Calculated properties

Calculations on Bi2Pd (space group I4/mmm) (+2.4% biaxial strain in the (001) plane, other dimensions held) with PBE+D3(BJ) yield a lowest zone-center optical phonon frequency (negative if imaginary) of 39.39 cm⁻¹. With DFT-r2SCAN, we obtain for CdLi2S4Sn (space group Pmn21) ((001) biaxial strain, ε = +1.2%) a lowest zone-center optical phonon frequency (negative if imaginary) of 43.96 cm⁻¹, a mean high-frequency relative permittivity of 4.558 and a polarization-averaged long-wavelength refractive index of 2.135.